## hydrolytic cleavage of the titanium–oxygen bond of the TiO2 model compound Ti(OH)3-OTi(OH)3 by H3O⁺ in aqueous acid, explicit solvation by 6 extra waters, 1 molar etchant, hydrolytic mechanism
ωB97M-V/SMD//B3LYP-D4 results
remark: this method missed its lab check; the change with temperature is unreliable; the metal has fewer neighbors than in many solids, so may react far more easily than its film; the metal may hold too few waters; ωB97M-V's barriers on metals are below measured ones; forms with a further bridge, which can be much lower, were left out
maximum Gibbs energy rise from the reactants or any minimum to a later transition state at 80 °C: 52.4 kJ mol⁻¹
log10 of the Eyring rate constant per bond (s⁻¹) at 80 °C and 1 M etchant: 5.1
maximum Gibbs energy rise from the reactants or any minimum to a later transition state at 160 °C: 53.0 kJ mol⁻¹
log10 of the Eyring rate constant per bond (s⁻¹) at 160 °C and 1 M etchant: 6.6

## amorphous Ga-Zn oxide (Ga:Zn = 2:1), O atom (bonded to 2 Ga and 1 Zn; 3.66 Å from the defect) at an O vacancy holding one H (charge +1; as H on metal; the missing O was bonded to 3 Ga; nearest metals Ga at 1.6 Å, Ga at 2.7 Å, Ga at 3.2 Å, Ga at 3.4 Å and Zn at 3.4 Å)
r2SCAN results
remark: such values missed their lab check; a learned potential made the glass; the sign means little, as η is near 1
¹⁷O quadrupole coupling C_Q (eQV_zz/h): 4.63 MHz
asymmetry parameter η of the electric field gradient tensor: 0.98

## Si(100)-(2×1), with one Cl on each dimer atom, etch step (*Si)2(*SiCl)SiCl + ClF3(g) → (*Si)2SiClF + *SiCl(ClF2) (ClF3 breaking the Si-Si dimer bond), 1.18 nm² cell
RPBE//r2SCAN+rVV10 results
remark: not checked against measurements
reactant adsorption energy (negative if bound): 0.54 eV
product energy relative to the separated reactants: -0.15 eV
energy change on forming the product from the separated reactants at the most favourable site identified: -2.00 eV

## reaction Rh(acac)(cod)* → Rh(cyclo[CH2CH2CHCHCH2CHCHCH])(acac)* + H* on Rh(111) precovered with 7.6 O per nm², 1.57 nm² cell, acac: acetylacetonate, cod: 1,5-cyclooctadiene
harmonic transition-state theory on optB88-vdW//rev-vdW-DF2 results
remark: the same calculation in rev-vdW-DF2 missed its lab check on clean surfaces' barriers; the layer has a lower arrangement that the search missed; the layer rearranges into a higher form than its reference, and a lower one may exist; the search may have missed a lower arrangement of the layer; may be too fast, as any rise to the separated fragments isn't counted
log10 of the unblocked reaction probability per gas-surface encounter at 300 °C (no blocking by the layer): -3.8

## hydrolytic cleavage of the silicon–germanium bond of the SiGe model compound SiF3-Ge(SiH3)3 by H2O in an aqueous medium, associative pathway in pure water, 3 extra explicit H2O
PBE0-D3(BJ)/SMD//B3LYP-D4 results
remark: this method missed its lab check; in ωB97M-V/SMD it lies below a neighboring minimum, so is no barrier from that side
G(TS3, H transfer) − G(isolated reactants) at 25 °C: 27.9 kJ mol⁻¹

## the reaction Mo(CH2CHCH2)3(CH2CHCH)* → Mo(CH2CHCH2)3* + CH2CHCH* on Mo(110) precovered with 9.1 O per nm², 1.75 nm² cell
optB88-vdW//rev-vdW-DF2 results
remark: this method puts whole depositions too far uphill
energy change of the surface reaction, each species adsorbed on its own: -0.67 eV

## hydroxylated (0001) surface of α-Al2O3 at a bridging OH coverage of 15.3 nm⁻², band of the antisymmetric deformation of CH3 bonded to Si (6 modes per cell) at the reacting site before the step O-SiMe3* + Al2Me6 → O-Al2Me5* + SiMe4 (earlier: SiMe3(NMe2) binds at O-H and loses NMe2 as HNMe2), slab model with a cell area of 1.4 nm²
PBEsol results
remark: not checked against measurements; rough, from few k-points
integrated IR absorption intensity per cell, summed over both in-plane polarisations: 3.9 km/mol

## c-BN, H-Mg pair (H_i–Mg_B), most stable geometry for each charge state
DD-r2SCAN results
remark: not checked against measurements
lowest eigenvalue of the elastic dipole tensor in charge state -2, with the Fermi level at the VBM (positive for lattice expansion): 35.8 eV
second-largest principal value of the elastic dipole tensor Pij at q = -2 with the Fermi level at the valence band edge (positive sign for expansion): 36.8 eV
P_max(q = -2, EF = E_VBM), largest eigenvalue of the elastic dipole tensor (positive = expansion): 41.7 eV

## α-cristobalite SiO2(101) with 4.9 single silanols per nm², Si atom (in C2H6ClO3Si; bonded to O, C and Cl, and to O of the surface) of the adsorbed product of the step O-SiMe2Cl* + O3 → O-SiMeCl(OOOMe)* (earlier: SiMe2Cl2 binds at O-H and loses Cl as HCl), coverage 0.61 per nm²
PBEsol ΔSCF on r2SCAN+rVV10 geometries results
remark: its lab check passed, but had no case like this; the product may have lower forms
EB(Si 2p3/2) (adsorbate-free surface E_vac = 0, calibrated to one experimental line): 108.00 eV
Si 2p3/2 binding energy shift relative to the substrate peak: -0.40 eV

## monoclinic HfO2 (space group P21/c), interstitial Rh, charge 0, spin 1/2, about C1 symmetry, nucleus: Rh with 5 O at 2.11 to 2.44 Å and 2 Hf at 2.46 to 2.52 Å, part of the defect and with the most spin
HSE06 results
remark: transition-metal guests' couplings missed their lab check; this charge is never the stable one; the orbital term is left out, and may be large
¹⁰³Rh isotropic hyperfine coupling constant A_iso: 110 MHz
anisotropic ¹⁰³Rh hyperfine constant b (A∥ = a + 2b): 24.6 MHz

## the gas-phase ligand exchange RuF5 + Al(C2H5)3 → Ru(C2H5)F4 + Al(C2H5)2F
r2SCAN-D4//ωB97X-D3(BJ) results
remark: not checked against measurements; DFT didn't confirm the whole path; spin-contaminated; part of the path wasn't followed, so the barrier may be higher
transition-state enthalpy at 298 K (relative to the separated reactants, quartet path): -212.0 kJ/mol

## amorphous gallium-zinc oxide (1:1 Ga:Zn), O atom (bonded to 3 Ga; 2.63 Å from the defect) at an O vacancy holding one H (charge -1; as H on metal; the missing O was bonded to 2 Ga and 1 Zn; nearest metals Ga at 1.2 Å, Ga at 1.7 Å, Zn at 2.7 Å, Ga at 3.5 Å and Zn at 3.6 Å)
r2SCAN results
remark: such values missed their lab check; a learned potential made the glass; metals trap two of the electrons
¹⁷O quadrupole coupling C_Q (eQV_zz/h): 5.27 MHz
asymmetry parameter η of the electric field gradient tensor: 0.04

## wurtzite GaN (space group #186), Cd-Ca pair (Cd_Ga–Ca_Ga), μ_tot(q = 0) = 0 μB, μ_tot(q = -1) = 1 μB
HISS results
remark: the spin is unsure; may be a broken-symmetry spin state; such values missed their lab check
full width at half maximum of the emission band at 0 K for electron capture at charge 0: 0.43 eV

## non-crystalline LaAlO3, reaction Al-O + H2S → Al-SH + H-O of one molecule with one Al-O bond, at one 1.73 Å bond picked for a low transition state, with the attacked Al bonded to 4 O, and the leaving O to 2 Al and 1 La at angles of 114° and 138° to the bond, with the molecule beside it, before it reacts
r2SCAN+rVV10 results
remark: a learned potential made the glass; other bonds change too
separation between the Al under attack and the departing O: 1.78 angstrom
d(Al–S) between the attacked atom and the S from the molecule: 2.70 angstrom
r(S_mol···H_transferred): 1.35 angstrom
interatomic distance between the departing O and the migrating H: 2.58 angstrom

## gas-phase dissociative ionization e⁻ + SeCl(NEt2) → SeCl + NEt2⁺ (rearranged) + 2 e⁻
CCSD(T)//ωB97X-D3(BJ) results
remark: not checked against measurements
thermochemical onset at 0 K: 7.50 eV

## Ge(100)-(2×1), with one H on each dimer atom, etch step (*Ge)2(*GeH)GeF + H2O(g) → (*Ge)2GeF(OH) + *GeH2 (H2O breaking the Ge-Ge dimer bond), 1.28 nm² cell
HSE06-D3(BJ)//r2SCAN+rVV10 results
remark: r2SCAN+rVV10 missed its lab check on barriers
intrinsic activation barrier (referenced to the adsorbed reactants): 1.19 eV